DFT results

BaAu2VSe4 (space group I222) by r2SCAN => total magnetic moment per atom 0.1 μ_B/atom
HfZrBiSb, thin film exposing the (11-20) face, t ≈ 10 Å, outermost Bi atoms replaced with As by HSE06 => vacuum work function 3.9 eV
tetragonal ScNi2Au (space group P4/mmm, No. 123), neutral Au-on-Ni antisite (AuNi), 32-site supercell by PBEsol => electronic DOS in a window of about ±0.4 eV centered on the Fermi energy 0.450 states/eV per atom
SrTeO4 (space group Pbcn), (100) surface, 8.4 Å film by r²SCAN+D3(BJ)-ATM => theoretical E_g^dir 2.017 eV